{"formula": "dissociation of adsorbed MoOF₄ into adsorbed MoF₄ and O on CO-precovered Mo(110) (10.7 CO per nm²)", "case": "A = 1.12 nm²", "xc": "optB88-vdW//rev-vdW-DF2", "remark": "the same calculation in rev-vdW-DF2 missed its lab check on clean surfaces' barriers; a ligand has nearly left the adsorbed molecule; the barrier may be far too high, as the path may not begin at the reactant's lowest pose; the saddle has no imaginary mode on a rigid slab", "activation barrier relative to the adsorbed reactant [eV]": 0.67}
{"formula": "H₃O⁺-assisted cleavage of the Si–N bond of Si(NHSiH₃)F₂-NHSiH₃ (a Si3N4 model cluster) by H₃PO₄ in water", "case": "1 M pre-complexed etchant, +3 explicit H2O, associative route, alternative to the lowest route found", "xc": "r2SCAN-D4/SMD//B3LYP-D4", "remark": "this method missed its lab check; ωB97M-V's Si-N barriers are far below those from measured etch rates", "ΔG‡ at 25 °C (maximum rise in G from the reactants or any prior minimum) [kJ mol⁻¹]": 51.9}
{"formula": "amorphous In-Ga-Zn oxide (In:Ga:Zn = 5:1:3)", "case": "In atom (with a share of the trapped electrons; neighbours O at 2.07, 2.17, 2.21 and 2.23 Å; nearest metal Zn at 3.04 Å; 1.83 Å from the defect) at an O vacancy with one H 3.8 Å away (charge -1; as H on metal; the missing O was bonded to 1 Ga and 2 Zn; the metals nearest to the vacant site are In at 1.6 Å, In at 1.8 Å, Zn at 1.9 Å, Zn at 3.5 Å and In at 3.6 Å)", "xc": "LAK on r2SCAN geometries", "remark": "such values missed their lab check, which had only other elements; a learned potential made the glass; it may ionize in a larger cell; metals trap two of the electrons, and in HSE06 such forms are almost never as stable as charge +1", "indium-115 quadrupolar coupling C_Q [MHz]": -287, "EFG tensor asymmetry": 0.47}
{"formula": "sphalerite-structure GaN:Sb (16.7 at.% of cations)", "case": "cell and ions relaxed to zero stress, single Ga₄₀Sb₈N₄₈ SQS cell", "xc": "HSE06 on r2SCAN+rVV10 geometries", "remark": "not checked against measurements; sensitive to the k-mesh or electronic state", "energy difference from the wurtzite phase, E − E_wurtzite [meV per formula unit]": 9.2}
{"formula": "gas-phase dissociative electron attachment e⁻ + Co(CO)2(NO)(NMe3) → Co(CO)2(NMe3) + NO⁻", "xc": "ωB97M-V//ωB97X-D3(BJ)", "remark": "not checked against measurements; spin-contaminated", "0 K thermochemical threshold energy [eV]": 1.72}
{"formula": "β-Ga2O3", "sg": "C2/m", "case": "In on Ga's site next to Li on Ga's site, charge -1, spin 1/2, on the Ga site with 4 O at a mean 1.84 Å and the Ga site with 6 O at a mean 2.00 Å, about C1 symmetry, nucleus: In with 6 O at 2.06 to 2.21 Å, part of the defect, 2.17 Å from the atom with the most spin", "xc": "HSE06", "¹¹⁵In nuclear quadrupole coupling constant [MHz]": 166, "asymmetry parameter of the electric-field-gradient (EFG) tensor": 0.07, "site spin magnetisation (Voronoi-cell integration) [electrons]": -0.004, "PAW-sphere s spin population of the atom [electrons]": -0.004, "spin-up minus spin-down p occupation in the atom's PAW sphere [electrons]": -0.006, "d-orbital spin population in the atom's PAW sphere [electrons]": 0.001}
{"formula": "α-quartz SiO₂", "sg": "P3₂21", "case": "Kᵢ-C_O complex, charge +1, spin 1, about C1 symmetry, nucleus: K with 6 O at 2.43 to 2.85 Å and 1 C at 2.75 Å, part of the defect, 2.75 Å from the atom with the most spin", "xc": "HSE06", "quadrupole coupling constant C_Q of ³⁹K [MHz]": -5.47, "asymmetry parameter of the electric-field-gradient (EFG) tensor": 0.25, "site spin magnetisation (Voronoi-cell integration) [electrons]": 0.035, "PAW-sphere s spin population of the atom [electrons]": 0.002, "spin-up minus spin-down p occupation in the atom's PAW sphere [electrons]": 0.007, "d-orbital spin population in the atom's PAW sphere [electrons]": 0.005}
{"formula": "c-BN", "case": "N_B, charge +1, spin 1/2, about C3v symmetry, nucleus: B with 4 N at 1.54 to 1.63 Å, 3.12 Å from the atom with the most spin, mean of 6 alike", "xc": "r2SCAN on HSE06 geometries", "remark": "in a test radical the isotropic part was over 25% off the all-electron value", "¹¹B isotropic HFCC [MHz]": 1.01, "b(¹¹B) (A∥ = a + 2b) [MHz]": 0.85}